First-principles data

When Al2CFeMnY in Pmmm, #47 is calculated with HSE06, the average DOS within approximately ±0.4 eV of the Fermi level is 0.251 states/eV per atom, the spin polarisation near the Fermi level is 20.12 % and the highest spin magnetic moment among all atomic sites is 3.037 μB.